First-principles data

Task: estimate the HSEsol result for Y3GaSc6N10 in Pm.
Answer: calculated band gap 1.22 eV